Computed values

Ca$_2$Rh$_4$AlSi$_3$ (P$\bar{4}$m2), neutral Al vacancy (V$_{\mathrm{Al}}$), simulation box of 40 atoms; rev-vdW-DF2; DOS near E$_F$ (about ±0.4 eV) 0.414 states/eV per atom
TaFe$_2$Pt (I$\bar{4}$m2), Mn dopant on a Fe site (Mn$_{\mathrm{Fe}}$) (site 1 of 2), 1/18 substitution; r²SCAN; DOS near E$_F$ (about ±0.4 eV) 0.622 states/eV per atom; spin polarization P close to the Fermi level -51.29 %; total spin magnetic moment of the cell 38.62 μB; maximum local spin moment 3.370 μB
BaCo$_2$S$_3$ (Cmcm), Br dopant on a S site (Br$_{\mathrm{S}}$) (4-fold site), 1/12 substitution; GGA-PBEsol; DOS near E$_F$ (about ±0.4 eV) 0.781 states/eV per atom; spin polarization P close to the Fermi level -2.25 %; total spin magnetic moment of the cell 8.96 μB; maximum local spin moment 1.243 μB
Fe2Co3Pd3 (P-4m2), neutral B interstitial, 32-atom cell; GGA-PBEsol; DOS near E$_F$ (about ±0.4 eV) 0.792 states/eV per atom; spin polarization P close to the Fermi level -54.38 %; total spin magnetic moment of the cell 45.64 μB; maximum local spin moment 3.060 μB
MgY$_3$Ag$_4$ (P4/mmm); rev-vdW-DF2; DOS near E$_F$ (about ±0.4 eV) 0.770 states/eV per atom
ordered Sn$_{0.25}$Ge$_{0.75}$ (Cm), B dopant on a Ge site (B$_{\mathrm{Ge}}$) (site 10 of 12), 1/36 substitution; r²SCAN; DOS near E$_F$ (about ±0.4 eV) 0.095 states/eV per atom
LaCuAlSi$_2$ (I$\bar{4}$m2), neutral La on the Al site (La$_{\mathrm{Al}}$), simulation box of 25 atoms; r²SCAN; DOS near E$_F$ (about ±0.4 eV) 0.369 states/eV per atom
Tl$_2$WCl$_4$Br$_2$ (C2/m), neutral Tl vacancy (V$_{\mathrm{Tl}}$), simulation box of 36 atoms; r²SCAN; DOS near E$_F$ (about ±0.4 eV) 0.806 states/eV per atom
LiCa2RuO6 (P21/c), neutral Li-on-Ru antisite, 40-atom cell; GGA-PBEsol; DOS near E$_F$ (about ±0.4 eV) 0.361 states/eV per atom; spin polarization P close to the Fermi level -45.31 %; total spin magnetic moment of the cell 3.013 μB; maximum local spin moment 0.554 μB
W$_3$Mo$_3$RuIr (R3); GGA-PBEsol; DOS near E$_F$ (about ±0.4 eV) 1.002 states/eV per atom
CaLa$_9$Y$_2$ (P4/mmm); MVS; DOS near E$_F$ (about ±0.4 eV) 1.492 states/eV per atom
Ca$_2$Pd$_6$Sb (C2/m), Au dopant on a Pd site (Au$_{\mathrm{Pd}}$) (10-fold site), 1/24 substitution; GGA-PBEsol; DOS near E$_F$ (about ±0.4 eV) 0.466 states/eV per atom
Y$_2$N (I4$_1$/amd); r²SCAN+rVV10; DOS near E$_F$ (about ±0.4 eV) 0.822 states/eV per atom
Ta$_4$Al$_3$ (P6/mmm); r²SCAN+SOC; DOS near E$_F$ (about ±0.4 eV) 0.689 states/eV per atom
Ag8Sn (I4/mmm); MS-B86bl (remark: doubtful); DOS near E$_F$ (about ±0.4 eV) 0.263 states/eV per atom
Hf3Zr4TiN8 (R-3m), B substituting for N (next to 3 Hf and 3 Zr), 1 in 16; OFR2; DOS near E$_F$ (about ±0.4 eV) 0.339 states/eV per atom
NbPd6Cu (P4/mmm); optB88-vdW; DOS near E$_F$ (about ±0.4 eV) 0.751 states/eV per atom
Mn$_3$Pt (Pm$\bar{3}$m), Re dopant on a Mn site (Re$_{\mathrm{Mn}}$), 1/24 substitution; MVS (remark: doubtful); DOS near E$_F$ (about ±0.4 eV) 0.764 states/eV per atom; spin polarization P close to the Fermi level -19.31 %; maximum local spin moment 3.592 μB
TiP (titanium phosphide) (I4$_1$md); GGA-PBEsol; DOS near E$_F$ (about ±0.4 eV) 0.853 states/eV per atom; spin polarization P close to the Fermi level -2.67 %; maximum local spin moment 0.228 μB
YSc2Rh3 (P4/mmm), neutral Rh vacancy (13-fold site), 24-atom cell; optPBE-vdW; DOS near E$_F$ (about ±0.4 eV) 0.546 states/eV per atom
Ca$_5$Ir$_3$O$_{12}$ (P$\bar{6}$2m), Co dopant on an Ir site (Co$_{\mathrm{Ir}}$), 1/6 substitution; HSE06 (remark: doubtful: the cells may be in different spin or electronic states, so their differences needn't come from the stated change); DOS near E$_F$ (about ±0.4 eV) 0.081 states/eV per atom
ordered Ta$_{0.25}$Nb$_{0.75}$Al$_3$ (P2/m), neutral Nb on the Al site (Nb$_{\mathrm{Al}}$) (site 6 of 6), simulation box of 32 atoms; LDA; DOS near E$_F$ (about ±0.4 eV) 0.264 states/eV per atom
Ba$_2$Ga$_3$Si (P$\bar{6}$m2), Sb dopant on a Si site (Sb$_{\mathrm{Si}}$), 1/4 substitution; optB88-vdW; DOS near E$_F$ (about ±0.4 eV) 0.509 states/eV per atom
Heusler MnCo$_2$Ge, Ru dopant on a Mn site (Ru$_{\mathrm{Mn}}$), 1/8 substitution; GGA-PBEsol; DOS near E$_F$ (about ±0.4 eV) 0.504 states/eV per atom; spin polarization P close to the Fermi level 19.85 %; total spin magnetic moment of the cell 40.25 μB; maximum local spin moment 3.041 μB